Simulation summary

DFT-LDA gives NiMg<sub>2</sub>Te<sub>3</sub> (#182) (remark: not the ground state; doubtful: it includes the strain energy of another functional's geometry) an energy of mixing from MgTe and NiTe in the P63/mmc structure of 210.9 meV/atom.